Relaxed structures from a DFT study of these cases:
- an O vacancy with added N near the interface of amorphous Al2O3 on β-Ga2O3(-201)
- an O vacancy near the interface of amorphous Al2O3 on β-Ga2O3(-201)

They can include metastable forms and reference structures, such as a clean host or a free molecule. Learned potentials proposed many of the starting structures, and made any amorphous part.

A periodic cell (Al48Ga60NO161, charge +5), relaxed in r2SCAN:
270
Lattice="10.5862 0 0 0.3246 10.5813 0 0 0 25.3893" pbc="T T T"
Al 0.545 9.977 0.044
Ga 5.907 8.542 0.134
Al 3.439 0.525 0.279
Ga 10.04 2.333 0.329
Ga 3.633 6.583 0.316
Ga 1.698 4.291 0.409
Ga 7.96 0.011 0.755
O 8.396 3.017 0.805
O 5.426 6.845 0.758
O 3.369 4.815 0.913
O 7.589 8.947 1.04
O 1.014 2.756 1.15
O 0.463 5.616 1.075
O 4.771 9.85 1.124
O 2.153 10.566 1.115
O 9.7 0.557 1.171
O 6.096 4.064 1.218
O 8.436 6.027 1.202
O 3.775 1.9 1.345
O 2.629 7.743 1.304
O 10.573 8.651 1.333
O 6.695 1.216 1.396
Ga 6.362 5.844 2.13
Ga 4.266 3.747 2.23
Ga 1.062 7.219 2.239
Ga 8.608 8.002 2.309
Ga 2.062 1.679 2.418
Ga 3.214 9.207 2.389
Ga 5.094 0.736 2.469
Ga 7.226 2.798 2.473
Ga 9.358 5.151 2.664
Ga 10.764 10.091 2.727
O 4.9 5.274 3.224
O 7.08 7.283 3.2
O 5.476 2.493 3.331
O 2.729 3.226 3.304
O 7.676 4.542 3.302
O 9.89 6.847 3.304
O 3.318 0.337 3.35
O 10.48 3.902 3.421
O 2.048 6.046 3.423
O 1.507 8.902 3.421
O 9.145 9.504 3.402
O 0.585 1.074 3.452
O 8.358 1.734 3.528
O 4.318 8.094 3.458
O 6.437 10.166 3.544
Ga 1.578 4.407 4.111
Ga 3.745 6.449 4.077
Ga 5.98 8.472 4.141
Ga 7.72 0.138 4.235
Ga 9.986 2.277 4.191
Ga 5.346 2.65 5.242
Ga 7.522 4.755 5.232
Ga 3.203 0.507 5.25
Ga 9.734 6.92 5.265
Ga 1.376 8.975 5.329
O 9.266 5.184 5.615
O 4.917 0.939 5.712
O 7.075 3.047 5.692
O 0.867 7.275 5.713
O 3.086 9.392 5.742
O 2.025 1.716 5.944
O 4.184 3.853 5.929
O 1.43 4.49 5.939
O 6.374 5.971 5.915
O 3.628 6.59 5.923
O 8.546 8.102 5.935
O 10.743 10.191 5.942
O 7.661 0.285 6.036
O 9.85 2.406 5.996
O 5.834 8.699 5.965
Ga 0.473 1.147 7.016
Ga 2.645 3.25 6.991
Ga 10.259 4.148 7.01
Ga 4.828 5.372 6.98
Ga 1.874 6.237 7.006
Ga 7.014 7.49 7.013
Ga 4.073 8.349 7.022
Ga 9.197 9.616 7.035
Ga 8.067 2.04 7.059
Ga 6.229 10.493 7.052
O 9.295 0.789 8.014
O 6.514 1.465 8.023
O 0.887 2.902 7.994
O 8.686 3.602 7.977
O 3.065 5.004 7.988
O 0.291 5.686 7.969
O 5.254 7.102 7.999
O 2.486 7.787 7.97
O 7.437 9.232 8.017
O 4.677 9.904 7.994
O 1.523 0.052 8.184
O 3.703 2.18 8.184
O 5.877 4.305 8.192
O 8.069 6.404 8.181
O 10.253 8.514 8.184
Ga 3.201 0.515 8.789
Ga 5.362 2.653 8.823
Ga 7.543 4.764 8.835
Ga 9.738 6.86 8.812
Ga 1.345 8.97 8.792
Ga 9.165 0.9 9.892
Ga 0.755 3.034 9.869
Ga 2.949 5.129 9.862
Ga 5.141 7.226 9.88
Ga 7.321 9.338 9.893
O 0.283 1.343 10.406
O 2.463 3.447 10.404
O 4.639 5.555 10.44
O 6.84 7.649 10.426
O 9.02 9.787 10.412
O 3.094 0.637 10.629
O 7.992 2.103 10.63
O 10.14 4.229 10.58
O 1.786 6.327 10.631
O 3.966 8.443 10.571
O 1.211 9.096 10.631
O 6.156 10.558 10.604
O 5.261 2.767 10.672
O 7.42 4.878 10.686
O 9.613 6.983 10.657
Ga 1.317 0.269 11.638
Ga 6.45 1.503 11.649
Ga 0.188 5.758 11.629
Ga 2.417 7.879 11.613
Ga 4.612 9.963 11.608
Ga 3.506 2.385 11.667
Ga 8.621 3.641 11.66
Ga 5.662 4.505 11.729
Ga 7.838 6.607 11.742
Ga 10.043 8.73 11.681
O 1.963 1.785 12.639
O 2.856 9.6 12.637
O 10.667 10.279 12.644
O 4.726 1.156 12.705
O 4.082 3.943 12.691
O 6.277 6.035 12.739
O 0.653 7.514 12.739
O 8.494 8.147 12.676
O 6.889 3.281 12.771
O 1.194 4.649 12.765
O 9.053 5.372 12.781
O 5.644 8.888 12.826
O 7.478 0.431 12.858
O 9.65 2.57 12.851
O 3.43 6.863 12.888
Ga 0.778 2.973 13.339
Ga 2.852 5.184 13.261
Ga 9.173 0.885 13.372
Ga 7.328 9.327 13.406
Ga 5.116 7.255 13.467
Al 2.792 9.691 14.399
Al 4.684 1.171 14.494
Al 0.538 7.628 14.536
Al 6.867 3.335 14.559
Al 9.091 5.444 14.598
O 4.442 10.132 14.94
O 1.27 0.174 15.121
O 6.293 1.73 15.067
O 2.695 5.047 15.075
O 10.717 5.971 15.084
O 2.161 8.186 15.101
O 9.045 0.993 15.23
O 0.734 2.834 15.166
O 8.511 3.814 15.203
O 3.512 2.293 15.26
O 5.621 4.473 15.299
O 7.981 6.623 15.339
O 5.287 7.337 15.323
O 9.972 8.73 15.345
O 7.246 9.441 15.256
Al 3.917 3.971 15.751
Al 1.878 1.645 15.918
Al 6.397 6.075 15.964
Al 7.273 0.581 16.141
Al 10.5 10.296 16.143
Al 9.734 2.646 16.175
Al 5.55 9.015 16.157
Al 1.331 5.217 16.318
Al 8.477 8.255 16.387
Al 2.38 8.268 16.889
O 5.676 0.066 17.087
O 0.108 1.309 17.11
O 10.658 4.121 17.15
O 3.956 9.029 17.231
O 8.757 10.096 17.219
O 3.118 4.276 17.307
O 1.562 6.737 17.291
O 6.779 8.004 17.339
O 7.955 2.057 17.374
O 6.903 5.217 17.435
O 1.049 9.369 17.431
O 2.62 1.019 17.462
O 9.366 7.166 17.675
Al 4.101 0.134 17.876
Al 7.169 3.511 18.123
Al 1.125 0.354 18.213
Al 8.221 5.993 18.341
O 5.472 3.158 18.432
Al 0.411 7.396 18.607
Al 8.007 0.573 18.735
Al 4.07 4.196 18.734
Al 10.347 4.136 18.866
O 8.595 4.306 18.934
Al 6.675 8.284 19.099
O 0.255 5.738 19.528
O 4.365 0.543 19.602
O 2.193 7.854 19.585
O 4.971 8.434 19.638
O 4.393 5.654 19.655
O 7.538 6.822 19.738
O 9.39 0.567 19.794
O 6.857 1.436 19.822
O 0.533 2.881 19.826
O 7.647 9.598 19.791
O 1.348 0.107 19.883
O 10.416 8.498 19.906
O 3.543 3.12 20.05
Al 5.266 2.268 20.07
Al 3.732 7.221 20.06
Al 4.399 9.807 20.706
Al 0.152 1.233 20.767
Al 1.996 3.163 20.781
Al 1.369 9.037 20.768
Al 9.253 9.524 20.795
O 6.066 3.927 20.945
Al 6.555 0.294 21.259
Al 0.446 5.867 21.263
Al 5.199 5.448 21.358
Al 8.091 6.547 21.401
O 1.756 4.703 21.704
O 2.975 9.414 21.702
O 9.354 5.28 21.833
O 4.216 6.975 21.78
O 5.723 9.541 21.85
O 5.44 1.633 21.869
O 1.606 1.859 21.862
O 10.802 10.212 21.887
O 1.013 7.338 22.02
O 8.784 8.061 21.951
O 6.537 6.398 22.163
O 8.319 10.557 22.167
O 9.543 2.219 22.285
Al 5.812 3.212 22.544
Al 5.594 7.912 22.713
O 4.474 4.446 22.81
Al 9.056 3.802 22.86
Al 9.432 0.561 23.015
Al 2.8 4.795 23.157
Al 3.066 9.415 23.444
O 7.34 3.657 23.521
Al 1.682 1.824 23.566
Al 1.01 7.377 23.742
Al 8.633 8.438 23.661
O 2.828 0.53 24.026
O 6.927 8.208 23.994
O 2.124 3.446 24.137
O 4.385 8.409 24.122
O 2.305 6.165 24.248
O 0.177 1.157 24.343
O 9.882 7.16 24.296
O 1.518 8.976 24.251
O 6.184 0.401 24.384
O 9.877 4.21 24.427
O 9.351 9.933 24.447
O 5.435 2.398 24.528
N 5.257 1.106 24.666
Al 6.931 3.344 25.222
Al 9.659 5.74 25.316

A periodic cell (Al48Ga60NO161, charge +3), relaxed in r2SCAN:
270
Lattice="10.5862 0 0 0.3246 10.5813 0 0 0 25.3893" pbc="T T T"
Al 0.488 9.924 0.023
Ga 3.674 6.666 0.196
Ga 5.974 8.569 0.18
Ga 10.034 2.32 0.318
Ga 1.723 4.3 0.435
Ga 7.874 0.138 0.69
O 5.463 6.878 0.758
O 3.392 4.888 0.868
O 4.899 10.017 0.928
O 8.476 3.103 0.952
O 7.618 9.043 1.043
O 9.624 0.543 1.137
O 1.015 2.754 1.136
O 0.398 5.549 1.081
O 6.116 4.005 1.186
O 8.404 6.025 1.163
O 3.852 1.942 1.253
O 2.634 7.73 1.273
O 10.5 8.536 1.331
O 1.864 10.46 1.316
O 6.597 1.331 1.412
Ga 6.444 5.851 2.048
Ga 4.316 3.787 2.155
Ga 1.066 7.214 2.235
Ga 3.162 9.272 2.246
Ga 2.092 1.633 2.259
Ga 8.706 8.068 2.253
Ga 5.084 0.786 2.487
Ga 7.224 2.857 2.512
Ga 9.398 5.122 2.567
Ga 10.869 10.142 2.642
O 7.135 7.336 3.142
O 2.758 3.216 3.206
O 4.951 5.319 3.174
O 3.34 0.354 3.277
O 7.707 4.582 3.308
O 9.898 6.806 3.295
O 5.473 2.536 3.372
O 2.07 6.04 3.403
O 4.322 8.176 3.37
O 1.509 8.856 3.417
O 9.254 9.525 3.419
O 0.638 1.11 3.477
O 10.495 3.924 3.453
O 6.469 10.21 3.53
O 8.357 1.766 3.552
Ga 3.776 6.506 3.98
Ga 1.63 4.378 4.066
Ga 6.002 8.499 4.058
Ga 7.781 0.131 4.198
Ga 10.013 2.284 4.17
Ga 3.192 0.522 5.177
Ga 5.357 2.658 5.241
Ga 7.545 4.764 5.203
Ga 9.741 6.909 5.205
Ga 1.372 8.972 5.282
O 4.898 0.948 5.702
O 7.08 3.071 5.718
O 9.267 5.196 5.662
O 0.856 7.282 5.722
O 3.076 9.422 5.721
O 2.046 1.72 5.946
O 4.197 3.858 5.936
O 1.457 4.49 5.913
O 6.396 5.969 5.911
O 3.651 6.614 5.861
O 8.572 8.091 5.933
O 5.846 8.7 5.911
O 7.673 0.282 6.015
O 9.86 2.406 5.993
O 10.766 10.185 5.966
Ga 4.84 5.388 6.944
Ga 0.488 1.146 6.996
Ga 8.085 2.04 7.038
Ga 2.658 3.258 6.974
Ga 10.269 4.15 6.991
Ga 1.884 6.239 6.962
Ga 7.029 7.492 6.973
Ga 4.084 8.354 6.956
Ga 9.211 9.611 7.012
Ga 6.238 10.491 7.001
O 2.504 7.791 7.941
O 9.3 0.789 8.013
O 6.521 1.461 8.007
O 0.902 2.908 7.985
O 8.707 3.59 7.998
O 3.078 5.024 7.969
O 0.318 5.675 7.977
O 5.26 7.112 7.969
O 7.44 9.232 7.995
O 4.695 9.897 7.971
O 1.53 0.066 8.197
O 3.71 2.193 8.193
O 5.879 4.319 8.195
O 8.069 6.414 8.188
O 10.254 8.52 8.197
Ga 3.223 0.512 8.761
Ga 5.379 2.657 8.806
Ga 7.553 4.765 8.819
Ga 9.75 6.854 8.791
Ga 1.36 8.97 8.765
Ga 2.95 5.143 9.837
Ga 5.142 7.232 9.844
Ga 9.168 0.906 9.881
Ga 0.759 3.043 9.85
Ga 7.321 9.343 9.864
O 0.282 1.357 10.407
O 2.465 3.463 10.398
O 4.638 5.566 10.431
O 6.833 7.659 10.415
O 9.012 9.796 10.409
O 3.111 0.637 10.613
O 8.002 2.101 10.65
O 10.15 4.225 10.598
O 1.786 6.333 10.622
O 9.61 6.981 10.649
O 3.971 8.444 10.561
O 1.214 9.1 10.616
O 6.167 10.561 10.605
O 5.276 2.77 10.668
O 7.426 4.874 10.682
Ga 1.32 0.267 11.619
Ga 3.52 2.388 11.643
Ga 0.19 5.767 11.625
Ga 2.417 7.884 11.599
Ga 4.617 9.962 11.598
Ga 6.461 1.499 11.659
Ga 8.625 3.644 11.672
Ga 5.668 4.509 11.718
Ga 7.836 6.614 11.725
Ga 10.035 8.739 11.671
O 1.979 1.785 12.614
O 2.852 9.6 12.629
O 10.662 10.29 12.632
O 4.737 1.161 12.708
O 4.084 3.949 12.679
O 6.275 6.042 12.717
O 0.643 7.52 12.732
O 8.486 8.153 12.669
O 6.896 3.285 12.795
O 1.201 4.664 12.766
O 9.047 5.372 12.791
O 5.642 8.894 12.82
O 7.484 0.431 12.88
O 9.658 2.574 12.871
O 3.423 6.87 12.879
Ga 0.799 2.975 13.303
Ga 2.861 5.189 13.266
Ga 9.178 0.887 13.405
Ga 7.323 9.327 13.427
Ga 5.115 7.255 13.451
Al 2.767 9.694 14.396
Al 4.691 1.169 14.5
Al 0.517 7.639 14.532
Al 6.867 3.334 14.591
Al 9.078 5.453 14.61
O 4.417 10.138 14.937
O 1.262 0.197 15.098
O 6.289 1.726 15.107
O 0.803 2.854 15.136
O 2.703 5.062 15.081
O 10.71 5.976 15.084
O 2.131 8.194 15.109
O 8.53 3.805 15.241
O 9.048 1.055 15.258
O 3.532 2.303 15.267
O 5.625 4.485 15.305
O 7.963 6.618 15.343
O 5.243 7.334 15.299
O 9.948 8.733 15.329
O 7.19 9.43 15.267
Al 3.929 3.988 15.764
Al 1.909 1.631 15.903
Al 6.379 6.137 16.029
Al 9.848 2.684 16.102
Al 5.497 9.001 16.151
Al 10.413 10.304 16.201
Al 7.217 0.571 16.253
Al 1.34 5.243 16.327
Al 8.463 8.261 16.409
Al 2.315 8.297 16.91
O 5.616 0.003 17.124
O 0.067 1.354 17.118
O 10.692 4.121 17.15
O 3.908 9.005 17.229
O 8.741 10.039 17.176
O 3.147 4.302 17.318
O 1.519 6.755 17.309
O 6.701 7.891 17.304
O 6.872 5.164 17.439
O 1.011 9.425 17.425
O 2.58 1.014 17.459
O 7.694 1.889 17.566
O 9.327 7.132 17.691
Al 4.035 0.094 17.91
Al 1.066 0.403 18.249
Al 7.1 3.474 18.152
Al 8.201 5.935 18.349
O 5.433 3.124 18.554
Al 0.374 7.371 18.66
Al 4.034 4.19 18.792
Al 7.803 0.526 18.933
Al 10.337 4.098 18.873
O 8.582 4.234 18.89
Al 6.634 8.207 19.085
O 0.202 5.713 19.55
O 4.216 0.545 19.606
O 2.172 7.884 19.591
O 7.713 9.44 19.615
O 4.357 5.666 19.681
O 7.448 6.709 19.737
O 4.959 8.454 19.677
O 9.29 0.568 19.829
O 1.269 0.134 19.913
O 0.473 2.852 19.864
O 10.399 8.499 19.909
O 3.437 3.134 20.067
Al 3.703 7.242 20.082
O 6.691 1.264 20.18
Al 5.138 2.209 20.17
Al 10.621 1.211 20.849
Al 1.918 3.118 20.848
Al 1.322 9.062 20.815
Al 9.16 9.478 20.777
Al 4.373 9.831 20.756
O 5.986 3.918 21.055
Al 0.355 5.841 21.304
Al 5.136 5.452 21.411
Al 8.014 6.46 21.404
O 1.661 4.674 21.74
O 9.271 5.195 21.823
O 4.185 7.007 21.786
O 2.94 9.445 21.772
Al 6.361 0.482 21.875
O 5.04 1.741 21.943
O 1.549 1.831 21.947
O 8.754 7.955 21.896
O 10.736 10.187 21.895
O 0.971 7.322 22.009
O 5.617 9.579 21.986
O 6.482 6.397 22.213
O 8.263 10.385 22.217
O 9.451 2.135 22.267
Al 5.65 3.248 22.69
Al 5.557 7.894 22.763
Al 8.944 3.713 22.868
O 4.382 4.534 22.882
Al 9.348 0.496 23.091
Al 2.697 4.788 23.187
Al 3.12 9.437 23.541
O 7.258 3.657 23.571
Al 8.646 8.405 23.594
Al 1.751 1.757 23.653
Al 0.982 7.395 23.734
N 6.258 0.885 24.013
O 6.923 8.284 23.988
O 3.041 0.559 24.124
O 2.138 3.414 24.176
O 9.861 7.061 24.239
O 4.338 8.258 24.18
O 2.217 6.153 24.254
O 1.566 8.964 24.279
O 0.206 1.12 24.361
O 5.465 2.18 24.411
O 9.839 4.115 24.398
O 9.532 9.733 24.379
O 7.586 1.216 24.516
Al 4.373 0.939 25.251
Al 6.977 3.012 25.263
Al 9.611 5.661 25.269

A periodic cell (Al48Ga60NO161, charge +5), relaxed in HSE06:
270
Lattice="10.5862 0 0 0.3246 10.5813 0 0 0 25.3893" pbc="T T T"
Ga 5.925 8.569 0.065
Al 3.421 0.525 0.305
Ga 9.998 2.312 0.283
Ga 3.619 6.558 0.321
Ga 1.7 4.242 0.415
O 5.406 6.871 0.73
O 8.355 2.981 0.825
O 3.356 4.797 0.93
O 7.591 8.958 0.977
O 9.669 0.523 1.096
O 0.963 2.736 1.147
O 0.5 5.597 1.062
O 4.744 9.855 1.149
O 6.095 4.101 1.233
O 8.499 6.05 1.193
O 2.131 10.553 1.164
O 2.634 7.716 1.327
O 10.557 8.601 1.313
Ga 7.914 0.013 1.394
O 3.73 1.907 1.375
O 6.595 1.25 1.523
Ga 6.262 5.877 2.131
Ga 1.055 7.198 2.216
Ga 8.599 7.906 2.172
Ga 4.206 3.755 2.276
Ga 2.011 1.682 2.415
Ga 3.209 9.209 2.366
Ga 5.01 0.773 2.534
Ga 7.153 2.863 2.498
Ga 10.815 10.089 2.632
Ga 9.319 5.162 2.693
O 7.052 7.298 3.148
O 9.01 9.682 3.121
O 4.837 5.304 3.231
O 2.662 3.234 3.312
O 7.643 4.573 3.326
O 9.854 6.872 3.313
O 3.28 0.35 3.383
O 0.53 1.077 3.439
O 5.406 2.553 3.381
O 10.438 3.913 3.437
O 1.47 8.903 3.421
O 8.301 1.757 3.533
O 2.004 6.057 3.452
O 4.291 8.111 3.48
O 6.41 10.183 3.568
Ga 1.532 4.417 4.127
Ga 3.693 6.48 4.096
Ga 5.966 8.474 4.132
Ga 9.943 2.279 4.187
Ga 7.675 0.169 4.288
Ga 3.184 0.512 5.276
Ga 5.318 2.668 5.286
Ga 7.504 4.764 5.255
Ga 9.717 6.93 5.272
Ga 1.352 8.986 5.323
O 9.246 5.201 5.623
O 4.901 0.949 5.726
O 7.056 3.056 5.708
O 0.843 7.292 5.729
O 3.055 9.401 5.756
O 6.357 5.979 5.931
O 3.603 6.601 5.939
O 8.533 8.134 5.911
O 10.712 10.195 5.939
O 2.009 1.721 5.966
O 9.829 2.411 5.995
O 4.16 3.868 5.964
O 1.406 4.498 5.953
O 5.82 8.701 5.961
O 7.648 0.294 6.065
Ga 0.452 1.156 7.017
Ga 2.619 3.264 7.011
Ga 10.245 4.159 7.018
Ga 4.805 5.39 6.999
Ga 1.851 6.252 7.024
Ga 6.994 7.507 7.009
Ga 4.049 8.357 7.029
Ga 8.053 2.058 7.083
Ga 9.185 9.623 7.054
Ga 6.205 10.504 7.075
O 9.279 0.802 8.024
O 6.49 1.483 8.024
O 0.864 2.912 8.003
O 8.665 3.625 7.974
O 3.04 5.019 8.005
O 0.266 5.7 7.971
O 5.235 7.117 8.006
O 2.465 7.8 7.978
O 7.419 9.242 8.022
O 4.649 9.917 7.99
O 1.502 0.06 8.188
O 3.687 2.188 8.194
O 5.862 4.316 8.2
O 8.055 6.422 8.175
O 10.238 8.521 8.191
Ga 3.177 0.527 8.796
Ga 5.342 2.668 8.834
Ga 7.524 4.786 8.838
Ga 9.72 6.87 8.82
Ga 1.329 8.981 8.801
Ga 9.163 0.901 9.907
Ga 0.751 3.035 9.882
Ga 2.943 5.133 9.88
Ga 5.136 7.229 9.89
Ga 7.317 9.338 9.905
O 0.281 1.343 10.405
O 2.459 3.447 10.405
O 4.637 5.556 10.439
O 6.836 7.648 10.422
O 9.017 9.786 10.408
O 3.092 0.635 10.633
O 7.991 2.101 10.642
O 10.142 4.227 10.595
O 3.966 8.44 10.589
O 1.209 9.095 10.637
O 6.155 10.556 10.616
O 5.258 2.768 10.679
O 7.42 4.881 10.686
O 1.785 6.327 10.651
O 9.612 6.982 10.661
Ga 1.313 0.27 11.648
Ga 0.185 5.759 11.639
Ga 2.413 7.881 11.627
Ga 4.607 9.964 11.617
Ga 6.445 1.505 11.656
Ga 3.502 2.389 11.677
Ga 8.617 3.644 11.664
Ga 5.658 4.51 11.738
Ga 7.834 6.61 11.748
Ga 10.041 8.733 11.689
O 1.953 1.794 12.629
O 2.852 9.603 12.643
O 10.655 10.29 12.632
O 4.723 1.162 12.71
O 4.073 3.953 12.683
O 6.27 6.044 12.729
O 0.649 7.522 12.747
O 8.483 8.157 12.663
O 9.648 2.572 12.848
O 6.886 3.29 12.775
O 1.194 4.653 12.773
O 9.051 5.378 12.783
O 5.642 8.889 12.828
O 7.477 0.433 12.859
O 3.429 6.862 12.9
Ga 0.772 2.977 13.341
Ga 2.849 5.186 13.278
Ga 9.168 0.892 13.373
Ga 7.323 9.333 13.407
Ga 5.116 7.258 13.473
Al 2.799 9.692 14.406
Al 4.689 1.174 14.501
Al 0.546 7.633 14.545
Al 6.871 3.342 14.564
Al 9.098 5.445 14.599
O 4.447 10.136 14.935
O 1.274 0.177 15.107
O 6.3 1.735 15.066
O 2.696 5.034 15.087
O 10.722 5.975 15.08
O 2.167 8.19 15.107
O 9.053 0.993 15.225
O 0.733 2.829 15.161
O 8.518 3.815 15.197
O 3.518 2.298 15.26
O 5.628 4.479 15.3
O 7.993 6.623 15.336
O 5.304 7.339 15.321
O 9.979 8.732 15.341
O 7.253 9.442 15.251
Al 3.929 3.971 15.765
Al 1.879 1.643 15.912
Al 6.414 6.084 15.971
Al 7.282 0.579 16.137
Al 10.511 10.297 16.137
Al 9.738 2.639 16.171
Al 5.564 9.016 16.156
Al 1.329 5.225 16.314
Al 8.49 8.256 16.386
Al 2.39 8.274 16.898
O 5.684 0.062 17.071
O 0.123 1.312 17.094
O 10.678 4.12 17.146
O 3.97 9.028 17.221
O 8.768 10.096 17.202
O 3.165 4.284 17.321
O 1.568 6.74 17.284
O 6.798 7.992 17.327
O 2.631 1.014 17.444
O 7.975 2.056 17.36
O 6.929 5.206 17.424
O 1.062 9.381 17.413
O 9.384 7.16 17.667
Al 4.111 0.131 17.865
Al 7.195 3.504 18.117
Al 1.136 0.358 18.199
Al 8.244 5.983 18.324
O 5.506 3.156 18.442
Al 0.427 7.375 18.606
Al 8.033 0.557 18.726
Al 4.106 4.189 18.748
Al 10.37 4.127 18.863
O 8.62 4.299 18.919
Al 6.706 8.271 19.089
O 0.27 5.729 19.529
O 4.393 0.536 19.584
O 2.238 7.856 19.563
O 5.003 8.422 19.619
O 4.413 5.645 19.671
O 7.561 6.804 19.719
O 9.433 0.559 19.754
O 6.887 1.421 19.809
O 0.561 2.878 19.819
O 7.691 9.584 19.752
O 1.397 0.117 19.858
O 10.464 8.497 19.88
O 3.57 3.107 20.05
Al 5.299 2.259 20.072
Al 3.765 7.218 20.067
Al 1.413 9.05 20.733
Al 4.443 9.798 20.685
Al 0.181 1.22 20.752
Al 2.022 3.15 20.776
Al 9.29 9.506 20.768
O 6.08 3.907 20.952
Al 6.597 0.285 21.242
Al 0.464 5.848 21.266
Al 5.219 5.432 21.364
Al 8.117 6.512 21.377
O 1.778 4.686 21.704
O 3.019 9.418 21.684
O 9.377 5.242 21.83
O 4.257 6.976 21.78
O 5.775 9.528 21.81
O 10.858 10.209 21.826
O 5.479 1.614 21.861
O 1.627 1.855 21.86
O 8.827 8.018 21.903
O 1.055 7.314 22
O 6.567 6.377 22.137
O 8.365 10.525 22.12
O 9.555 2.185 22.28
Al 5.828 3.191 22.55
Al 5.649 7.909 22.682
O 4.492 4.429 22.81
Al 9.063 3.763 22.854
Al 9.476 0.498 22.986
Al 2.822 4.777 23.153
Al 3.112 9.428 23.428
O 7.35 3.662 23.524
Al 1.685 1.815 23.562
Al 8.694 8.395 23.616
Al 1.06 7.365 23.716
O 2.839 0.537 24.046
O 6.983 8.171 23.958
O 2.13 3.44 24.139
O 4.46 8.466 24.084
O 2.363 6.162 24.234
O 0.19 1.153 24.329
O 9.94 7.082 24.254
O 1.6 8.941 24.256
O 9.558 9.786 24.272
O 6.155 0.383 24.407
O 9.867 4.145 24.448
O 5.477 2.39 24.536
N 5.275 1.108 24.714
Al 6.928 3.365 25.224
Al 9.71 5.703 25.302
Al 0.461 9.916 25.325
